First-principles data

Calculations on aqueous-phase Si–O bond scission in the SiO2 cluster model SiF3-OSi(OH)3 by HO2⁻ without O–O cleavage in the anion (associative pathway, 3 additional explicit waters, etchant concentration 1 mol/L) with r2SCAN-D4/SMD//B3LYP-D4 (remark: this method missed its lab check) yield a Gibbs energy of the reactant complex relative to the separated reactants (25 °C) of -23.7 kJ/mol, a Gibbs energy of the first transition state relative to the separated reactants (Si-O forms, 25 °C) of -19.1 kJ/mol, a Gibbs energy of the first intermediate relative to the separated reactants (adduct, 25 °C) of -27.1 kJ/mol, a Gibbs energy of the second intermediate relative to the separated reactants (adduct, 25 °C) of -69.2 kJ/mol, a Gibbs energy of the third transition state relative to the separated reactants (Si-O forms, 25 °C) of -43.4 kJ/mol and a Gibbs energy of the third intermediate relative to the separated reactants (adduct, 25 °C) of -53.4 kJ/mol. With r²SCAN, we obtain for a substitutional Ni dopant in Si (charge-state-specific ground-state geometry) a lowest principal value of the elastic dipole (positive if it expands the crystal) (charge +1, Fermi level at the valence band top) of -7.0 eV, a middle principal value of the elastic dipole (positive if it expands the crystal) (charge +1, Fermi level at the valence band top) of -6.2 eV and a highest principal value of the elastic dipole (positive if it expands the crystal) (charge +1, Fermi level at the valence band top) of 1.2 eV.